Q: What does PBEsol give for CsSnO6I in P312?
A: The low-frequency dielectric constant is 7.4.

Task: estimate the r2SCAN result for CaCdSn₂P₄ in I4̄ (remark: doubtful).
Answer: low-frequency dielectric constant 12.2

Task: estimate the r2SCAN result for K₃Ag₃P₂ in R3̄m (keeping the K₃Ag₃As₂ lattice).
Answer: low-frequency dielectric constant 13.8

Task: estimate the PBEsol result for ZnCdSn₃O₈ in Cm (uniaxial strain ε = +0.5% along [010]) (remark: doubtful).
Answer: low-frequency dielectric constant 11.8

Q: What does r2SCAN give for Zn₆S₂TeSe₃ in P1 (uniaxial strain ε = +1.5% along [001])?
A: The low-frequency dielectric constant is 9.6.

Task: estimate the r2SCAN result for Sr₂ScNbO₆ in Fm3̄m.
Answer: low-frequency dielectric constant 119.1

Task: estimate the PBEsol result for Zr₃TiO₈ in P4̄3m ((001) in-plane biaxial strain of -1.6%).
Answer: low-frequency dielectric constant 30.7

Task: estimate the LDA result for cubic K₂LiAlH₆ (at 4.5 gigapascals).
Answer: low-frequency dielectric constant 7.4

Q: What does r²SCAN+D3(BJ)-ATM give for calcium oxide (CaO)?
A: The low-frequency dielectric constant is 13.7.
In experiments on it, the static permittivity is 12 (NaCl type).

Q: What does r²SCAN+D3(BJ)-ATM give for Al₂SnSe in I4̄2d?
A: The low-frequency dielectric constant is 13.8.

Task: estimate the PBEsol result for KTlCu₂Cl₄ in I222.
Answer: low-frequency dielectric constant 10.2

Task: estimate the r²SCAN+D3(BJ) result for K2LaYO4 in P2/m (+3.38% shear strain between [010] and [001]).
Answer: low-frequency dielectric constant 15.6

Q: What does PBEsol give for Ca₂Ti₂SnO₈ in C2/m?
A: The low-frequency dielectric constant is 27.8.

Task: estimate the r2SCAN result for Na₂ZnSiS₂Se₂ in Fmm2 (ε_biax = +2.4% in the (010) plane, all other strains zero).
Answer: low-frequency dielectric constant 7.9

Q: What does r2SCAN give for CaLa₂TiO₆ in R3 (remark: doubtful)?
A: The low-frequency dielectric constant is 96.5.

Task: estimate the r2SCAN result for B6Sb5P in P31m (+4.5% shear strain between [11-20] and [0001]) (remark: doubtful).
Answer: low-frequency dielectric constant 11.1

Q: What does r2SCAN give for Zn₂Ga₃ScO₈ in R3̄m (keeping the Zn₂Ga₃AlO₈ lattice)?
A: The low-frequency dielectric constant is 10.4.

Q: What does r2SCAN give for BaZrN2 in I-42d?
A: The low-frequency dielectric constant is 16.8.

Task: estimate the PBEsol result for LaTlSe₂ in P6₃/mmc.
Answer: low-frequency dielectric constant 20.9

Q: What does r2SCAN give for Li2GeSe2Te in Imm2 (+1.5% biaxial strain in the (001) plane)?
A: The low-frequency dielectric constant is 8.4.

Q: What does r2SCAN give for Zn2SbN3 in Cmc21 (on the lattice of Zn2PN3) (remark: doubtful)?
A: The low-frequency dielectric constant is 9.6.

Task: estimate the LDA result for BaO in P63/mmc.
Answer: low-frequency dielectric constant 22.2
Experiment gives BaO (Fm-3m) a static permittivity of 34 (at 248 and 333 K, 600 MHz).

Q: What does r2SCAN give for Ca₄H₆BrCl in C2/m?
A: The low-frequency dielectric constant is 13.4.

Task: estimate the r2SCAN result for Cs2KRbCa4Sb4 in I4mm (-1.5% uniaxial strain along [100], other dimensions held).
Answer: low-frequency dielectric constant 10.8

Q: What does PBEsol give for GaAsS₄ in I4̄ (keeping the InAsS₄ lattice)?
A: The low-frequency dielectric constant is 9.2.

Q: What does PBEsol give for Na₂SrSiO₄ in I4̄2m?
A: The low-frequency dielectric constant is 19.6.

Q: What does r2SCAN give for tungsten dinitride (WN₂) in P6̄m2?
A: The low-frequency dielectric constant is 13.3.

Task: estimate the PBEsol result for CuAgZnTiS4 in I-4 (remark: doubtful).
Answer: low-frequency dielectric constant 13.8

Task: estimate the r²SCAN+D3(BJ)-ATM result for KInCl₃ in R3.
Answer: low-frequency dielectric constant 9.5

Q: What does r2SCAN give for Ga2SiSe in I-42d (+1% biaxial strain in the (100) plane, other dimensions held)?
A: The low-frequency dielectric constant is 14.7.

Task: estimate the r2SCAN result for InScMo₂O₈ in P3̄m1 (keeping the InAlMo₂O₈ lattice).
Answer: low-frequency dielectric constant 13.2

Task: estimate the r2SCAN result for Mg2GeSiN4 in I-4.
Answer: low-frequency dielectric constant 8.6